Computed values

According to GGA-PBEsol, β-gallium nitride has a mean electronic dielectric constant ε∞ of 5.966, a directionally averaged long-wavelength refractive index of 2.442 and a ne − no of 0.000. As measured, GaN (F-43m) has an electronic permittivity of 5.35 (zinc blende, single crystal, 300 K) and a refractive index of 2.5 (zincblende, at 413 nm).
At the GGA-PBEsol level, VCrN (#157) (1/1 superlattice) shows a mean atomic volume of 9.7 Å^3/atom.
At the GGA-PBEsol level, Sn2Ge2SPoTe2 (#42) (1/1 superlattice) shows a formation energy of -0.16 eV/atom.
At the vdW-DF3-opt2 level, Hg2Cd2S2TeSe (R3m) (1 + 1 superlattice) shows a mean atomic volume of 29.1 Å^3/atom.
According to r²SCAN, Co4NiPt (#31) (2/2 superlattice) has a density of states within about 0.4 eV of the Fermi energy of 0.852 states/eV per atom, a spin polarization near EF of -72.57 % and a largest atomic spin magnetic moment of 1.980 μ_B.
At the r²SCAN level, RbAuC2 (P42/mmc) shows a formation energy of 0.08 eV/atom.
According to r²SCAN, Ba2MoWO8 (I-4) (1 + 1 superlattice) (remark: doubtful) has an average electron effective mass of 2.28 m₀.
At the RPA@r²SCAN level, galena (lead sulfide) shows a formation energy of -0.71 eV/atom. In experiments on PbS (Fm-3m), the formation enthalpy is -100 kJ/mol, or -0.518 eV/atom (298 K).
At the MVS level, CuAgAlFeS4 (I-4) (1 + 1 superlattice) (remark: not the ground state) shows a net magnetic moment μ of 0.62 Bohr magnetons per atom.
According to GGA-PBEsol, Mn4Fe2Pb3Ge3 (Pmma) (2 + 2 superlattice) has a density of 9.715 g/cm³, an average nearest-neighbor distance ⟨dNN⟩ of 2.520 Å, a cell parameter a of 8.889 Å, a cell parameter along the b axis of 4.282 Å, a c of 10.52 Å and a mean interatomic distance between germanium and its 6 nearest neighbouring atoms of 2.558 Å.
At the r²SCAN+rVV10 level, NbTaAl (P63/mmc) shows a density of states within about 0.4 eV of the Fermi energy of 0.661 states/eV per atom.
According to rev-vdW-DF2, ordered ZrTaSe0.5S0.5Te3 (#156) (2/2 superlattice) has a density of states within about 0.4 eV of the Fermi energy of 0.464 states/eV per atom.